{"formula": "silanol-terminated SiO2(101) in the α-cristobalite structure, αOH = 4.9 OH/nm² (single silanols only)", "case": "reaction O-Ni(acac)* + H2O + H2O → O-Ni(OH)* + Hacac + H2O (co-reactant's ligand exchange; following O-H* + Ni(acac)2 → O-Ni(acac)* + Hacac; the grafted Ni is bonded to one O and one OH of the surface), 1.63 nm² surface cell", "xc": "RPBE//r2SCAN+rVV10", "remark": "not checked against measurements", "E_coads of both molecules before reaction, negative = bound [eV]": -0.58, "E_rxn (separated products vs. separated reactants) [eV]": 0.54, "product-complex energy relative to the separated reactants (products adsorbed, not yet desorbed) [eV]": 0.30, "ΔE_des for release of both gas-phase products [eV]": 0.24}
{"formula": "InSb (space group F-43m) doped with 2.3×10²⁰ cm⁻³ O occupying 1.56% of the Sb sublattice", "case": "ordered doping with neutral centers, lattice parameters constrained to undoped r2SCAN+rVV10 values, excluding spin-orbit coupling", "xc": "LAK on r2SCAN geometries", "remark": "not checked against measurements", "calculated mean energy of the in-gap impurity band above the valence band maximum [eV]": 0.29, "calculated in-gap impurity band minimum (energy above the VBM) [eV]": 0.00, "calculated upper edge of the dopant-induced band in the gap with respect to the valence-band maximum [eV]": 0.40, "in-gap impurity band (IB) occupancy [%]": 50, "proportion of the impurity-induced gap states residing on oxygen [%]": 4, "combined contribution of the sites adjacent to the O dopant to the in-gap defect band [%]": 27}
{"formula": "bare (111) surface of cubic bixbyite Y2O3", "case": "C atom (in C2H5S; bonded to 3 H and C) of reacted EtSH (split into C2H5S (on Y) and H (on O)), areal coverage of 0.52 per square nanometer", "xc": "PBEsol ΔSCF on r2SCAN+rVV10 geometries", "remark": "its lab check passed, but had no case like this; other products may be lower", "C 1s binding energy (referenced to the vacuum level of the adsorbate-free surface, calibrated to one measured line) [eV]": 289.75}
{"formula": "XeF2 adsorbed on the clean Pd(111) surface", "case": "coverage 0.95 per nm², reacted: split into Xe (on Pd) and 2 × F (on Pd), 2 Xe-F bonds opened", "xc": "r2SCAN+rVV10", "remark": "this method missed its lab check; other products may be lower", "energy change on reactive adsorption of the gas-phase molecule (negative if exothermic) [eV]": -3.87}
{"formula": "first intermediate in the aqueous cleavage of the Si-O bond of Si(OH)3-OC(O)CH3 (a cluster model of deposited SiO2) by water (helped by H3PO4)", "case": "3 further explicit waters, etchant at 1 mol/L, associative path; at this point: adduct", "xc": "B3LYP-D4/C-PCM", "Si–O distance to the leaving group [Å]": 1.814}
{"formula": "amorphous In-Zn oxide (In:Zn = 1:2)", "case": "O atom (bonded to 3 Zn; 3.80 Å from the defect) at interstitial H (charge -1; as a hydroxyl; nearest metals Zn at 2.2 Å, Zn at 2.5 Å, Zn at 2.6 Å, In at 2.8 Å and In at 2.9 Å)", "xc": "LAK on r2SCAN geometries", "remark": "such values missed their lab check; a learned potential made the glass; it may ionize in a larger cell; metals trap two of the electrons, and in HSE06 such forms are almost never as stable as charge +1", "¹⁷O quadrupolar coupling constant C_Q [MHz]": 3.62}
{"formula": "3C-SiC (F-43m) with Zn on 6.25% of the C sites (3.0×10²¹ cm⁻³)", "case": "periodic array of neutral dopants, at the undoped r2SCAN lattice, no spin-orbit coupling", "xc": "LAK on r2SCAN geometries", "remark": "not checked against measurements; the valence band edge is ill-defined", "calculated mean energy of the majority-spin in-gap impurity band above the valence band maximum [eV]": 1.19, "calculated bottom of the majority-spin impurity band in the band gap, measured from the valence band maximum [eV]": 0.80, "calculated height of the majority-spin in-gap dopant band top above the VB edge [eV]": 1.67, "proportion of majority-spin in-gap impurity band states occupied by electrons [%]": 100, "degree of localisation on Zn of the majority-spin impurity band in the gap [%]": 29, "fraction of the majority-spin in-gap impurity band localized on the nearest neighbors of Zn [%]": 28}
{"formula": "atomic F adsorbed on Si-terminated tetragonal WSi2(112) precovered with 16.9 F per nm²", "case": "1.24 nm² cell", "xc": "rev-vdW-DF2", "remark": "this method missed its lab check on clean surfaces; the surface itself rearranges; the layer rearranges into a lower form than its reference; the layer has a lower arrangement that the search missed; may include a further rebuilding of the surface", "energy of adsorption (negative = exothermic) [eV]": -4.53, "adsorption energy difference from the bare surface (positive if weaker) [eV]": 1.13}